Computed values

clean Ta(110), surface Ta atom (bonded to 10 Ta, and to O of the adsorbate; level with the adsorbate-free surface's top heavy atom; one of 2 alike) beside intact adsorbed HCOOH, surface coverage 0.81 nm⁻² by r2SCAN+rVV10 → smallest bonded Ta–Ta distance 2.77 Å, largest bonded Ta–Ta distance 3.33 Å, Ta(surface)-O(adsorbate) bond distance 2.13 Å